crystal	space group	case	method	median free path (heat carriers) [nm]	median speed (heat carriers) [km/s]	median lifetime (heat carriers) [ps]
Zn(IO3)2	P21	at 600 K	DFT-r2SCAN	7.2	2.0	3.2